Computed values

1. Zr3TaN2 [Cmcm]: r²SCAN magnetic moment 0.00 μ_B/atom
2. SrWN3 [P1]: HSE06 magnetic moment 0.00 μ_B/atom